Computed values

LaPd$_{4}$Ga$_{6}$ in P-6m2 by r2SCAN → absorption cross section per particle volume (C$_{abs}$/V) for a small sphere immersed in water, 400 to 700 nm 21 μm²/μm³, absorption cross section per particle volume (C$_{abs}$/V) for a small sphere immersed in water, 700 to 1350 nm 3.4 μm²/μm³
ordered RhIn$_{0.2}$Ga$_{0.8}$ in P4/mmm by r2SCAN → absorption cross section per particle volume (C$_{abs}$/V) for a small sphere immersed in water, 400 to 700 nm 16 μm²/μm³, absorption cross section per particle volume (C$_{abs}$/V) for a small sphere immersed in water, 700 to 1350 nm 6.5 μm²/μm³
Sr$_{6}$Au$_{5}$P in Immm by r2SCAN → absorption cross section per particle volume (C$_{abs}$/V) for a small sphere immersed in water, 400 to 700 nm 29 μm²/μm³, absorption cross section per particle volume (C$_{abs}$/V) for a small sphere immersed in water, 700 to 1350 nm 11 μm²/μm³
Ta$_{2}$V$_{3}$B$_{6}$ in Cmmm by r2SCAN → absorption cross section per particle volume (C$_{abs}$/V) for a small sphere immersed in water, 400 to 700 nm 13 μm²/μm³, absorption cross section per particle volume (C$_{abs}$/V) for a small sphere immersed in water, 700 to 1350 nm 4.7 μm²/μm³
Y4Te2SeS in P2/m by r²SCAN+rVV10 → absorption cross section per particle volume (C$_{abs}$/V) for a small sphere immersed in water, 400 to 700 nm 29 μm²/μm³, absorption cross section per particle volume (C$_{abs}$/V) for a small sphere immersed in water, 700 to 1350 nm 8.6 μm²/μm³
monoclinic Y6Ir2AuTe3 in C2/m by r²SCAN+rVV10 → absorption cross section per particle volume (C$_{abs}$/V) for a small sphere immersed in water, 400 to 700 nm 12 μm²/μm³, absorption cross section per particle volume (C$_{abs}$/V) for a small sphere immersed in water, 700 to 1350 nm 11 μm²/μm³
Sr2Ag2Ge in C2/m by r2SCAN → absorption cross section per particle volume (C$_{abs}$/V) for a small sphere immersed in water, 400 to 700 nm 31 μm²/μm³, absorption cross section per particle volume (C$_{abs}$/V) for a small sphere immersed in water, 700 to 1350 nm 7.0 μm²/μm³
Pt$_{9}$AgSn$_{2}$ in P4/mmm by r2SCAN → absorption cross section per particle volume (C$_{abs}$/V) for a small sphere immersed in water, 400 to 700 nm 12 μm²/μm³, absorption cross section per particle volume (C$_{abs}$/V) for a small sphere immersed in water, 700 to 1350 nm 3.3 μm²/μm³